Simulation summary

Q: What does DFT (r2SCAN) give for Ba3Lu2O5Cl2 [I4/mmm]?
A: The electronic contribution to the dielectric constant from r2SCAN is 3.67.

Task: estimate the DFT (r2SCAN) result for MnCrHfO7 [P-3].
Answer: magnetic moment per atom 0.00 μ_B/atom

Task: estimate the DFT (r2SCAN) result for Mn4N3 [I4/mmm].
Answer: enthalpy of formation -0.56 eV/atom

Task: estimate the DFT (r2SCAN) result for Fe9GaGe2 [P4/mmm].
Answer: enthalpy of formation -0.09 eV/atom

Q: What does DFT (r2SCAN) give for V4CoNi3Cu4 [P-1]?
A: The mean atomic volume is 11.7 Å³ per atom.

Q: What does DFT (PBEsol) give for the (1 1 0) facet of half-Heusler TaCoSn (no spin)?
A: The WF is 4.57 eV.

Q: What does r²SCAN+rVV10 give for the (1 0 2) facet of Cs4ZnSe4 [P21/m]?
A: The surface energy is 0.22 J m-2.

Task: estimate the DFT (r2SCAN) result for Cu2WO4 [Cmc21].
Answer: calculated density 6.83 g/cm³, energy relative to competing phases 35 meV atom⁻¹ and cohesive energy (E_coh) 5.38 eV/atom

Task: estimate the HSEsol result for K7Pb4CuI16 [Pm].
Answer: mean atomic volume 46.3 Å³ per atom

Task: estimate the r²SCAN+U, with Pr³⁺ and U = 5 eV result for LaPr2BiO4I4 [P4mm] (U: 5, valence: 3, element: Pr).
Answer: energy position of the topmost occupied 4f state from r²SCAN+U -2.7 eV and lowest-lying empty 4f level position calculated with r2SCAN + Hubbard U 3.1 eV

Q: What does DFT (r2SCAN) give for the (0 1 1) facet of orthorhombic PtSi?
A: The WF is 4.97 eV.
Experimentally, PtSi (Pnma) has a work function of 5.4 eV (approximate mid-value of reported values).

Task: estimate the r²SCAN+U result for Ni8Cr2O11 [P-3].
Answer: largest atomic magnetic moment 2.45 Bohr magnetons, saturation magnetisation μ_0M_s 0.00 T and E(lowest non-FM order) − E(FM) -85 meV per magnetic atom

Task: estimate the DFT (r2SCAN) result for the (0 1 0) facet of Mg2SnSeI4 [Cmcm].
Answer: ionisation energy 5.53 eV

Task: estimate the DFT (r2SCAN) result for the (110) surface of CaNiGe3 [I4mm] (no spin).
Answer: WF 4.04 eV

Task: estimate the hybrid DFT (HSE06) result for LiCa2ICl3F [P-1].
Answer: theoretical minimum direct band gap 6.09 eV

Q: What does r²SCAN, against HSE06's band edges give for Te-site Sb (Sb_Te) in Si4Te5Se3 [I-4c2]?
A: The donor level below the CBM is 1.90 eV, the deepest defect transition level, from the nearer of the VBM and CBM is 0.70 eV, the acceptor charge transition level referenced to the VBM is 1.47 eV, the classical energy barrier to non-radiative capture at the defect is 2.53 eV and the photon energy at the acceptor emission maximum is 1.31 eV.

Q: What does DFT (r2SCAN) give for Li12CuZn16Sb4S32 [P2] (no spin)?
A: The mean atomic volume is 20.3 Å³ per atom.

Task: estimate the r²SCAN+rVV10 result for BaAl2Te4 [P2/m].
Answer: K_0 27 GPa

Q: What does DFT (r2SCAN) give for SrHg3Ru4O12 [C2/m]?
A: The shear modulus G is 20 GPa and the E-modulus is 55 GPa.

Q: What does DFT (r2SCAN) give for the (0 1 0) facet of Ba3GaN3 [Cmcm]?
A: The ionisation energy is 2.62 eV.

Q: What does hybrid DFT (HSE06) give for Sn3Si2Te6 [R-3c]?
A: The magnetic moment per atom is 0.00 μ_B/atom.

Q: What does DFT (r2SCAN) give for V3Ge5As [C2]?
A: The shear modulus G is 104 GPa and the E-modulus is 249 GPa.

Task: estimate the DFT (r2SCAN) result for Na2La2AlV2O10 [I4/mmm].
Answer: K_0 145 GPa

Q: What does r²SCAN+U give for the (0001) facet of Al3VO6 [R-3]?
A: The ionisation energy is 4.69 eV.